Calculated properties

At the r²SCAN+rVV10 level, Co2(CO3)Br2 (space group C2, monoclinic) shows a calculated density of 4.36 g/cm³, an E_compound − E_competing phases of 106 meV/atom and a cohesive energy (E_coh) of 4.67 eV atom⁻¹.

At the r2SCAN level, intermetallic Sc4Pt7Ga6 (space group R3m, rhombohedral) shows a volume per atom of 17 Å^3/atom.